DFT results

* Ni3S2, thin film exposing the (10-11) face, t ≈ 12 Å, outermost Ni atoms replaced with Mg: r²SCAN+rVV10 mean density of states in a window of roughly ±0.2 eV centred on E_F 0.544 states/eV per atom
* (100)-oriented TiVO4 surface (I-4m2), 5.7 Å thick film: DFT-PBE mean density of states in a window of roughly ±0.2 eV centred on E_F 0.249 states/eV per atom, electron spin polarization in an energy window around E_F 71.91 %, max. atomic spin moment m_s 0.833 μ_B
* Zr2Ti2NbN5 (C2/m), (100) surface, 13.4 Å film: DFT-r2SCAN mean density of states in a window of roughly ±0.2 eV centred on E_F 0.427 states/eV per atom
* (11-20)-oriented hexagonal YSi2 surface, 10.2 Å thick film: WC mean density of states in a window of roughly ±0.2 eV centred on E_F 0.369 states/eV per atom
* CoNi2Si6 (P-3m1), (10-10) surface, 13.2 Å film: DFT (LDA) (remark: doubtful) mean density of states in a window of roughly ±0.2 eV centred on E_F 0.317 states/eV per atom
* (001)-oriented NiAl5 surface (P2/m), 19.4 Å thick film: DFT-r2SCAN (remark: doubtful: the cells may differ in a second way, such as a distortion that only some of them made, so their differences needn't come from the stated change) mean density of states in a window of roughly ±0.2 eV centred on E_F 0.375 states/eV per atom
* rammelsbergite (NiAs2) (Pnnm), (010) facet, 5.8 Å thick film: DFT-r2SCAN mean density of states in a window of roughly ±0.2 eV centred on E_F 0.748 states/eV per atom
* SnSTe (P3m1), sheet, 1 layer: PBEsol+D3 mean density of states in a window of roughly ±0.2 eV centred on E_F 0.384 states/eV per atom
* W, thin film exposing the (110) face, t ≈ 11 Å, outermost W atoms replaced with Mo: DFT-PBEsol mean density of states in a window of roughly ±0.2 eV centred on E_F 0.784 states/eV per atom
* (110)-oriented B2 RuAl surface (Pm-3m), 6.4 Å thick film: PBE+SOC mean density of states in a window of roughly ±0.2 eV centred on E_F 0.969 states/eV per atom
* SrCu2Ge2 (I4/mmm), (100) surface, 4.2 Å film: DFT-PBE (remark: doubtful) mean density of states in a window of roughly ±0.2 eV centred on E_F 0.588 states/eV per atom
* (100)-oriented TaNbAsP surface (Imm2), 10.0 Å thick film: DFT-PBE mean density of states in a window of roughly ±0.2 eV centred on E_F 0.527 states/eV per atom